an O vacancy with added H near the interface of amorphous SiO2 on β-Ga2O3(-201), 1.0 Å into the β-Ga2O3 from interface 1 by HSE06 (remark: one site in one model; the passivant doesn't stay bonded at the defect; an unsure charge correction; its depth differs with its charge; this method missed its lab check) -> (+3/+1) defect level above EV of β-Ga2O3 2.86 eV